First-principles data

crystal  functional  remark  Rh-Cl internuclear distance to the outgoing ligand in the undissociated reactant [angstrom]  total Wiberg-Mayer bond order to the dissociating ligand  relaxed force constant of the breaking bond [N/m]  net Bader charge on the leaving group in the reactant [e]  D_e (frozen fragment geometries) [kJ mol⁻¹]
gas-phase reaction RhCl → Rh + Cl  PBE0-D3(BJ)  spin-orbit coupling is treated only roughly  2.256  0.77  198  -0.55  376